First-principles data

rev-vdW-DF2 run on Ta(NtBu)(NEt2)3 adsorbed on bare Co(0001), coverage 0.68 per nm², intact (remark: partly dissociated, with a bond stretched by over 18%) finished: min. d(Ta–Co), adsorbate Ta to surface Co = 2.57 Å